bare TiN(100) surface relative to an amorphous Si3N4 surface with NH2 and NH densities of 4.3 and 4.3 nm⁻², initial uptake of (1-ethyl-1,4-cyclohexadiene)(ethylbenzene)ruthenium after the inhibitor bis(dimethylamino)dimethylsilane (100 Pa; a layer with a one-molecule gap in each cell wherever it stays), precursor partial pressure 10 Pa by transition-state theory on rev-vdW-DF2//r2SCAN+rVV10 (no better than guessing on published processes) (remark: this method missed its lab check on sticking probabilities; first steps on ideal surfaces, not a film's selectivity; one patch of a glass that a learned potential made; the limits are for a further step that takes 1 s or no time; the slab has a lower form; this approach missed its lab check on selectivity; uptake on Si3N4 is rough; uptake on TiN(100) is rough) => lower limit of log10 of the uptake rate on TiN(100) over that on Si3N4 at 150 °C 5.5, lower limit of log10 of the uptake rate on TiN(100) over that on Si3N4 at 250 °C 4.7, lower limit of log10 of the uptake rate on TiN(100) over that on Si3N4 at 350 °C 4.2, upper estimate of the log10 relative uptake rate, TiN (100) versus Si3N4, at 150 °C 11.6, upper estimate of the log10 relative uptake rate, TiN (100) versus Si3N4, at 250 °C 8.9, upper estimate of the log10 relative uptake rate, TiN (100) versus Si3N4, at 350 °C 7.2